DFT results

Cu3NiPt2(001) (I4_1/amd, #141), 22.0 Å thick film; r2SCAN+rVV10; theoretical bandgap energy: 0.0 eV
InGeTe3(010) (P2_1/m, #11), 4.2 Å thick film; WC; theoretical bandgap energy: 0.0 eV
InMg2Ba6(110) (Fmmm, #69), 11.2 Å thick film; r2SCAN+SOC; theoretical bandgap energy: 0.0 eV
BaO3(010) (Aea2, #41), 14.3 Å thick film; HSEsol+SOC; theoretical bandgap energy: 4.2 eV
AgNCO (P2_1/m, #11); HISS; theoretical bandgap energy: 5.2 eV
SrMgP2O7 (C2); HSE; theoretical bandgap energy: 6.9 eV
ordered GaP0.75Sb0.25(010) (Cm, #8), 7.9 Å thick film; vdW-DF3-opt1; theoretical bandgap energy: 1.0 eV
ordered Ba0.5Sr0.25Ca0.25O (P4/mmm, #123); HSE; theoretical bandgap energy: 3.6 eV
cobalt digermanide(101) (I4/mcm, #140), 5.6 Å thick film; HSEsol; theoretical bandgap energy: 0.0 eV [expt.: bulk CoGe2 (phase not stated): band gap = 0 eV (metallic, no gap)]
YbCoNiSi2 (F222); TM (remark: 4f levels left out); theoretical bandgap energy: 0.0 eV
AgPd2Ti2 (P4/mbm, #127); HSE; theoretical bandgap energy: 0.0 eV
AlAu4(001) (I4/m, #87), 9.5 Å thick film; HSE; theoretical bandgap energy: 0.0 eV [expt.: bulk AlAu4 (P213): band gap = 0 eV (a metal, no gap)]
WNbTa6C4N4 (Fmm2, #42); r²SCAN; theoretical bandgap energy: 0.0 eV
RhTaP (Pnma, #62); r²SCAN; theoretical bandgap energy: 0.0 eV [expt.: band gap = 0 eV (C37 (Co2Si type), a metal, no gap)]
Ag5Zr3(110) (P4/mmm, #123), 7.1 Å thick film; HSE; theoretical bandgap energy: 0.0 eV
SnVTiS6 (R3, #146), nanosheet, 1-layer slab; r2SCAN+D3(BJ); theoretical bandgap energy: 0.0 eV